| Compound | Symmetry | System | Functional | Remark | CBM effective mass [m₀] |
|---|---|---|---|---|---|
| AlLu4NbO10 | Cc | (100)-plane biaxial strain: -1.2% | PBE | doubtful | 7.67 |
| ordered In0.5Al0.5N | R3m | - | rev-vdW-DF2 | - | 0.11 |
| CdPbSSe | R3m | - | PBEsol | - | 0.48 |
| AlIn5P6 | Cm | - | r2SCAN | - | 0.11 |
| Bi3GeSbTe7 | P3m1 | uniaxial [11-20] strain of -1.2% | rev-vdW-DF2 | - | 0.11 |
| HfTiO4 | Cm | +1% biaxial strain in the (010) plane | PW91 | doubtful | 5.55 |
| WMoS4 | P-6m2 | -2% uniaxial strain along [11-20] | optB88-vdW | doubtful | 0.62 |
| Pb2ZrHfO6 | P4mm | - | PBE | - | 0.33 |